At the LDA level, Lu<sub>2</sub>GaScO<sub>6</sub> (space group P-6m2) (+4.5% shear strain between [11-20] and [1-100]) shows a calculated band gap of 2.83 eV. At the PBE+D3(BJ) level, SbGaSe<sub>2</sub>Te (space group Pm) (+3% uniaxial strain along [100]) shows a longest distance from Ga to its first shell of neighbours of 3.303 Å and a mean transverse strain of -0.800 %. At the PET-OMat-S (machine-learned potential) level, CrNbS<sub>4</sub> (space group Cmmm) (-2% uniaxial strain along [001]) shows a volume of 19.1 Å³/atom. At the SevenNet-0 (machine-learned potential) level, hexagonal CdTe (+1% biaxial strain in the (0001) plane) shows a lowest optical phonon at the zone centre (negative if imaginary) of 30.75 cm⁻¹. According to r²SCAN, ScMnSi (space group P-62m) (no spin) (remark: doubtful) has a density of states within about 0.4 eV of the Fermi level of 1.000 states/eV per atom. According to MACE-MPA-0 (machine-learned potential), MgCd<sub>2</sub>SnO<sub>4</sub> (space group Amm2) has a volume of 15.5 Å³/atom. At the GGA-PBEsol level, Ga<sub>2</sub>Al<sub>3</sub>Sb<sub>5</sub> (space group Imm2) (-2.25% biaxial strain in the (100) plane) shows a calculated band gap of 0.54 eV. According to GGA-PBEsol, BaCaHf<sub>2</sub>O<sub>6</sub> (space group P4/mmm) (at 10 GPa) has a volume of 13.1 Å³/atom. At the r²SCAN level, Hf3Ge (space group Pm-3n) (on the lattice of Nb3Ge) shows a density of states within about 0.2 eV of the Fermi level of 0.929 states/eV per atom, a shear modulus (Hill average) of 79.92 GPa, a Young's modulus (Hill average) of 212.6 GPa, an elastic constant C11 of 383.6 GPa, an elastic constant C12 of 120.8 GPa and an elastic constant C44 of 56.62 GPa. According to r²SCAN, Ta<sub>2</sub>Hf<sub>2</sub>CN<sub>3</sub> (space group P-6m2) has a density of states within about 0.2 eV of the Fermi level of 0.323 states/eV per atom. According to PET-MAD-S 1.6 (machine-learned potential), Ti2AuCuSi4 (space group P-4m2) has an energy of formation of -0.37 eV/atom. According to PET-OMat-S (machine-learned potential), L12 Au<sub>3</sub>Ni (at 2 GPa) has a lowest optical phonon at the zone centre (negative if imaginary) of 81.82 cm⁻¹.